Calculated properties

HSE06 on r2SCAN geometries predicts that an O atom (bonded to 1 In and 2 Ga; 3.02 Å from the defect) at an O vacancy (charge 0; the missing O was bonded to 2 Ga and 1 Zn; nearest metals Ga at 1.5 Å, Ga at 1.7 Å, Zn at 2.0 Å, Zn at 3.5 Å and Ga at 3.6 Å) in amorphous 1:1:2 indium-gallium-zinc oxide (remark: such values missed their lab check; a learned potential made the glass) has a quadrupole coupling C_Q of ¹⁷O of 5.42 MHz.
r2SCAN+rVV10 predicts that the ligand transfer F* + Ga(NMe2)3 → NMe2* + GaF(NMe2)2, which hands NMe2 to a top Si atom (originally bonded to 3 O and 1 F) on a-SiO2 with 4.1 F/nm² (cell area 1.45 nm²) (remark: one patch of a glass that a learned potential made; other bonds change too; the surface is metastable, as it has a lower form) has a zero-point correction to the reaction energy (from the separated reactants to the separated products) of 0.01 eV.
r2SCAN ΔSCF on HSE06 geometries predicts that a Si atom (bonded to 3 O at 1.58 to 1.68 Å and 1 Si at 2.33 Å; 1.4 Å from the defect's centre; 1.6 Å into the amorphous SiO2 from the interface) at an O vacancy (charge 0; 2.0 Å into the amorphous SiO2 from the interface) in a stack of SiO2 on a 4H-SiC(11-20) substrate (remark: atoms' shifts narrowly missed their lab check; one small model of the interface; the frozen core made Si's shifts 12% too large in test molecules; includes this model's interface dipole) has a core-level Si 2p binding-energy shift (relative to the mean line inside the 4H-SiC without the defect) of 1.21 eV.
rev-vdW-DF2 predicts that HCO on the Si-terminated (110) surface of Mo5Si3 (remark: this method missed its lab check) has a formation energy (against CH4(g), H2O(g) and H2(g)) of 1.22 eV.